DFT results

- underdense amorphous InGaZnO₄ of density 5.53 g/cm³, O atom (of a hydroxyl; neighbours Ga at 1.90 Å (which has 4 O), Ga at 2.06 Å (5 O); H at 1.002 Å; 1.0 Å from the defect) at an O vacancy holding two H (charge +2; as one H on metal and a hydroxyl; the missing O was bonded to 1 Ga and 2 Zn; nearest metals Ga at 2.1 Å, Zn at 2.2 Å, Zn at 2.5 Å, Zn at 3.3 Å and Ga at 3.9 Å): r2SCAN (remark: such values missed their lab check; a learned potential made the glass; the sign means little, as η is near 1) nuclear quadrupole coupling constant C_Q of ¹⁷O 4.92 MHz, asymmetry parameter η of the electric field gradient tensor 0.81
- slab model of the orthorhombic Pca21 Hf₀.₅Zr₀.₅O₂ (101) surface (free-standing, 8 cation layers), polar axis c, Hf and Zr in alternate planes, with 1 × (O²⁻ added on the positive face and O²⁻ taken off on the negative face) per 37 Å² cell: one-shot HSE06 on r²SCAN+rVV10 orbitals and geometries (remark: not checked against measurements; it may have no barrier to the lower form; only metastable) ionization potential change ΔI compared with the bare slab (bulk valence band top to vacuum level, both faces averaged) -0.34 eV
- the gas-phase dissociative ionization e⁻ + Hf(NMe2)(OEt) → Hf(OEt) + NMe2⁺ + 2 e⁻: ωB97M-V//ωB97X-D3(BJ) (remark: not checked against measurements; a ground state's spin is unsure; the ion is taken intact, though it has a lower isomer) thermodynamic energy threshold E_thr at 0 K 12.64 eV
- pseudomorphic Ir on bare WC(0001), ending in W: r²SCAN+rVV10 (remark: this method missed its lab check on wetting) energy per atom to add ML 1, referenced to strain-free bulk metal (negative if wetting) -0.86 eV, energy cost per atom of growing monolayer 2 from strain-free bulk metal 0.70 eV, energy cost per atom of growing monolayer 3 from strain-free bulk metal 0.26 eV, excess surface energy of the monolayer-covered substrate over the bare substrate, bulk-metal reference -1.89 J m-2, cohesive energy per atom of the first monolayer on the substrate, including film–substrate bonding, vs. free atoms (positive = bound) 8.44 eV
- a Si dangling bond (backed by three O) near the interface of SiO2 on the polar faces of 4H-SiC, 4.6 Å into the amorphous SiO2 from interface 1, the Si face, (0001), of 4H-SiC against SiO2, total charge 0, reaction: Si-H + NH3 → Si-NH2 + H2: RPBE + transition-state theory with a kT/h prefactor (remark: one path at one site in one model; an end point may not be fully relaxed; not checked against measurements) log10 k_r (s⁻¹, ZPE-corrected, T = 125 °C) -17.4, log10 k_r (s⁻¹, ZPE-corrected, T = 400 °C) -4.8
- interstitial hydrogen near the GeO₂/Ge(001) heterointerface, depth of 3.7 Å in amorphous GeO₂ from interface 1, 1 O neighbor(s) in charge state +1, 1 O neighbor(s) in charge state -1: HSE06 (remark: one site in one model; shallow levels aren't counted; the H stays a proton, with its electrons on the stack's own atoms) equilibrium charge state at E_F = E_VBM of Ge 1 e, stable charge state with the Fermi level at the conduction band minimum of Ge 0.00 e
- the first transition state in the aqueous cleavage of the B-O bond of [B(OH)3-OSiH3]⁻ (a cluster model of borosilicate glass) by H3PO4, 3 further explicit waters, etchant at 1 mol/L, dissociative path; at this point: B-O breaks: ωB97M-V/SMD//B3LYP-D4 Wiberg bond order (WBO) of the boron–oxygen bond to the leaving group 0.37, IAO atomic charge at the B centre 0.89 e, q_IAO(leaving O) -0.81 e
- tetragonal (P42/nmc) HfO2 with Gd on 6.25% of the cation sites, Sc on 6.25% of the cation sites and compensating vacancies on 3.12% of the O sites, stress-free, one quasi-random Hf28Gd2Sc2O62 cell: PBEsol (remark: the same calculation in r2SCAN+rVV10 missed its lab check; the tetragonal cell is distorted, and is tetragonal only on average) tr(ε^S)/3 (static, relative) 27.0, ε_min^S (static, smallest principal value) 23.1, intermediate principal static dielectric constant at constant strain 27.2, maximum principal value of the clamped static dielectric tensor (constant strain) 30.9
- cobalt disilicide (Fm-3m), C1 fluorite lattice, fully relaxed shear along [-1-12] on the (111) plane: r2SCAN (remark: past the first instability in r2SCAN) relative volume change at 35% shear strain -0.8 %, relative volume change at 38.5% shear strain -0.8 %, relative volume change at 42% shear strain -1.2 %
- Σ9 (221) symmetric tilt grain boundary about the [1-10] axis in CsCl-type NiAl with Cu in place of Ni, areal solute density 1.35 atoms/nm²: PBEsol + Landauer transport (remark: the same calculation in r2SCAN missed its lab check on pure metals' clean boundaries; a lower structure may exist; may not be converged) segregation-induced change in GB specific resistance -0.040 fΩ m², resistance-area product 1.03 fΩ m², mean electron reflectance 52.2 %, ballistic Landauer conductance per unit area 0.5089 ×10¹⁵ S/m²
- gaseous CF3CH2I⁻, doublet, anion of: 1,1,1-trifluoro-2-iodoethane: ωB97X-D3(BJ) length of the shortest C-F bond 1.352 Å, longest bonded C–F distance 1.395 Å, internuclear separation R(C–C) 1.463 Å, r(C–H) 1.080 Å, r(C–I) 2.935 Å
- C₂H₅* → CH₃* + CH₂* on N/Ti-terminated TiN(100): r²SCAN+rVV10//rev-vdW-DF2 (remark: not checked against measurements) ΔE_r (each adsorbed species calculated separately) 1.29 eV
- Si₀.₅Ge₀.₅(100)-(2×1), with one H on each dimer atom, etch step (*Ge)SiF3 + HF(g) → *GeH + SiF4(g) (HF breaking the last Si-Ge back bond; once the site has reacted with 2 HF), initial Si site coordination: 3 F at 1.58/1.59/1.59 Å + 1 Ge at 2.37 Å, A_cell = 1.22 nm²: transition-state theory on r²SCAN+rVV10 (remark: this method missed its lab check on barriers; one random arrangement of the alloy) base-10 logarithm of the forward rate per unoccupied site in s⁻¹, from the gas at 1 Torr, 25 °C -15.0, base-10 logarithm of the forward rate per unoccupied site in s⁻¹, from the gas at 1 Torr, 250 °C -7.5, base-10 logarithm of the forward rate per unoccupied site in s⁻¹, from the gas at 1 Torr, 600 °C -3.4, log10 of the rate constant (s⁻¹) from the adsorbed state at 25 °C -9.8, log10 of the rate constant (s⁻¹) from the adsorbed state at 250 °C -0.6
- monoclinic HfO₂ (P21/c) alloyed with Y and Ta at 6.25% and 6.25% of the metal sites, respectively, ε_xx = ε_yy = +2% referred to the polar phase's (001) plane, this phase's own lowest-energy orientation, one SQS realization, Hf₂₈Y₂Ta₂O₆₄: r2SCAN (remark: not checked against measurements) shortest pseudocubic lattice parameter 5.137 Å, intermediate-length cell edge in the pseudocubic setting 5.143 Å, longest edge of the pseudocubic cell 5.360 Å
- a-InGaZnO (In:Ga:Zn = 2:1:1), O atom (bonded to 3 In and 1 Ga; 3.49 Å from the defect) at an O vacancy (charge 0; the missing O was bonded to 2 In and 1 Ga; nearest metals Ga at 1.6 Å, In at 1.7 Å, In at 2.2 Å, Zn at 3.8 Å and In at 3.9 Å): LAK on r²SCAN geometries (remark: such values missed their lab check; a learned potential made the glass) nuclear quadrupole coupling constant C_Q of ¹⁷O 2.59 MHz
- copper dialuminide (I4/mcm), neutral Al-site vacancy (V_Al), with pure aluminum as the reservoir for the removed atom: r2SCAN (remark: not checked against measurements) ΔE_f 1.35 eV
- clean Si(100) surface with the p(2×2) buckled-dimer reconstruction, one impact of a neutral 25 eV Ar atom, incident along the normal, on a line that passes 1.31 Å from Si 0.7 Å below the top and 0.90 Å from Si 1.4 Å below the top, slab at 0 K, at the moment of the greatest force on the projectile: PBEsol on r²SCAN geometries (remark: not checked against measurements; one trajectory, not a mean) potential energy with respect to the substrate at rest and the projectile at infinite separation 9.69 eV
- amorphous SiO₂ slab bearing 4.1 OH per square nanometer of surface, band of the Si-O stretch of OH bonded to Si (mixed with the motion of the slab's own bonds; 4 modes per cell) at the reacting site before the step O-H* + SiMe3(NMe2) → O-SiMe2(NMe2)* + CH4, 1.5 nm² per periodic cell: PBEsol (remark: not checked against measurements; one small patch, and a learned potential made the glass) out-of-plane IR intensity per cell 230 km/mol
- reaction Ru(dmpd)2* → Ru(CH3C(CH)CHC(CH2)CH3)(dmpd)* + H* on Ru(10-15), dmpd: 2,4-dimethylpentadienyl: harmonic transition-state theory on RPBE//rev-vdW-DF2 base-10 logarithm of the forward reaction rate constant in s⁻¹ at 200 °C 13.0, base-10 logarithm of the forward reaction rate constant in s⁻¹ at 300 °C 13.1, base-10 logarithm of the forward reaction rate constant in s⁻¹ at 400 °C 13.1, log10 of the backward rate constant in site⁻¹ s⁻¹ at 300 °C and unit coverages -1.4, log₁₀ of the surface reaction probability per collision from the gas phase at 300 °C 0.0
- gas-phase reaction Al(CH3CH(CH2)CH3)2(N(CH3)2) → Al(CH3CH(CH2)CH3)(N(CH3)2)(CH3) + CH3CHCH2: r²SCAN-D4//PBE0-D3(BJ) (remark: the same calculation in ωB97M-V missed its lab check on main-group barriers) enthalpy barrier at 298 K for one step 154.8 kJ mol⁻¹
- a-In-Ga-O (cation ratio In:Ga = 3:1), 54 In atoms, defect-free quenched configuration #3: r²SCAN with semicore states (remark: such values missed their lab check, which had only other elements; a learned potential made the glass) mean abs(C_Q) of In-115 over all sites 232 MHz, magnitude of the ¹¹⁵In quadrupole coupling constant C_Q averaged over the 20 atoms with 5 O nearest neighbors 241 MHz, magnitude of the ¹¹⁵In quadrupole coupling constant C_Q averaged over the 33 atoms with 6 O nearest neighbors 229 MHz
- the intermediate in the aqueous oxidation of the Si-H bond of Si-H on the dimer of a nine-atom cage cut from Si(100) and capped with H (a cluster model of silicon) by HO2⁻, 3 further explicit waters, etchant at 1 mol/L, multistep oxidation; at this point: adduct: B3LYP-D4/C-PCM Si(central)–H(leaving) bond length 1.497 Å, Si-O bond length (entering group) 1.879 Å, angle between the newly formed bond and the leaving-group bond 90 °
- silicon carbide (P6₃mc), interstitial H at the Si core of the Frank partial of vacancy type, 4H polytype, b = 1/4[0001], line direction ⟨11-20⟩, fault plane (0001), lowest-energy core found, one defect every 12.3 Å along the line: dielectric-dependent r²SCAN hybrid on r²SCAN geometries (remark: the same calculation in r2SCAN missed its lab check in Si) E_b to the dislocation (q = +1, E_b > 0 attractive) 1.88 eV
- perovskite-phase LaScO₃, (111) epilayer, 0% equibiaxial strain, Pnma: r²SCAN+rVV10 (remark: not checked against measurements; functionals give different space groups) O contribution to the valence band maximum 0.95, scandium character of the conduction-band-edge states 0.58, lanthanum character of the conduction-band-edge states 0.37
- ionizing electron–AgCl(NH₃) collision producing AgCl + NH₃⁺ + 2e in the gas phase: PBE0-D3(BJ)//ωB97X-D3(BJ) (remark: not checked against measurements) thermodynamic energy threshold E_thr at 0 K 11.28 eV
- clean Mo(110) surface, H2 adsorbed on a full inhibitor layer of hexafluoroacetylacetone (enol) (bound by Hhfac → C5HO2F6* + ½ H2; 2.6 per nm²), in-plane cell area 1.54 nm²: r²SCAN+rVV10 supercell dipole moment change due to adsorption, positive when the positive end points to the vacuum -0.01 e Å, adsorption-induced change in work function, ΔW 0.01 eV, zero-point energy (ZPE) contribution to the adsorption energy 0.12 eV, harmonic entropy change of adsorption, ΔS_ads(250 °C, 1 bar) -118 J/(mol K)
- W substituting for one Ni atom at a depth of 1.7 Å in Ni/Si-terminated NiSi(111), c > a > b cell setting: r²SCAN+rVV10 on rescaled rev-vdW-DF2 geometries (remark: the same calculation in rev-vdW-DF2 missed its lab check on pure metals) formation energy of substitutional W on the Ni site, referenced to solid W and ferromagnetic solid Ni 1.95 eV, E_segr from a like site at 4.0 Å depth to this site (negative if exothermic) -0.08 eV
- hydrogenated amorphous silicon carbonitride (a-SiCN:H, 39 at.% H, Si₃₆N₂₂C₂₈H₅₄ cell), reaction Si-CH3 + HBr → Si-Br + CH4 of one molecule with one Si-CH3 bond, for cleavage of one typical 1.87 Å bond between the attacked Si center with 1 H and 3 C ligands and a leaving C connected to 3 H and 1 Si at 105, 113 and 114 degrees to that bond: PBE0-D3(BJ) on r²SCAN+rVV10 geometries (remark: the glass is a bond-switching model) calculated E_LUMO − E_HOMO at Γ for the starting cell without the molecule 5.46 eV, calculated Γ-point band gap of the supercell in the pre-reaction complex 5.46 eV, calculated Γ–Γ gap of the periodic cell in the product configuration 5.43 eV
- polar orthorhombic (Pca21) ZrO2 with Ti on 6.25% of the cation sites, (111) film at +3% biaxial strain, one quasi-random Zr30Ti2O64 cell, uniform polarization reversal through the tetragonal structure: LDA (remark: the same calculation in r2SCAN+rVV10 missed its lab check; the polar phase is strongly distorted; real films switch at far lower fields) E_c (intrinsic, max. path slope, forward) 5.9 MV/cm, intrinsic switching field from the maximum slope of the energy path, backward 4.4 MV/cm
- the reactant complex of the gas-phase addition MoOF4 + NH3 → Mo(NH2)(OH)F4, singlet: PW6B95-D3(BJ)//ωB97X-D3(BJ) (remark: not checked against measurements) enthalpy at 298 K with respect to the infinitely separated reactants -52.9 kJ mol⁻¹
- rock salt Al0.75Sc0.25N with Gd on 4.17% of the cation sites, stress-free, one quasi-random Al34Sc12Gd2N48 cell: HSE06 on r²SCAN+rVV10 geometries (remark: the same calculation in r2SCAN+rVV10 missed its lab check) relative energy with respect to the wurtzite phase 223.0 meV per formula unit
- SiCl₂⁻ formation by DEA to SiCl₂(py) with loss of pyridine in the gas phase, py: pyridine: B2GP-PLYP-D3(BJ)//ωB97X-D3(BJ) (remark: not checked against measurements) thermodynamic energy threshold E_thr at 0 K -0.09 eV